Simulation summary

According to ωB97M-V//r²SCAN+rVV10, the reaction EtOH → OEt* + H* (by O-H scission; EtOH = ethanol) on amorphous Al2O3 with 7.2 OH/nm² (slab cell with a surface area of 1.11 nm²) (remark: r2SCAN+rVV10 missed its lab check on barriers; one patch of a glass that a learned potential made; the slab has a lower form) has an activation barrier (from the adsorbed state) of 0.68 eV and a transition-state energy (relative to the separated reactants) of -0.52 eV.

According to DFT-r2SCAN, K_Ta in a-Ta4N5 (averaged over sites) (remark: a learned potential made the glass) has a Bader charge of K of 0.71 e, a Bader volume of K of 14.2 Å³, a magnetic moment of K of 0.0 μB and a distance from K to its nearest atom of 2.42 Å.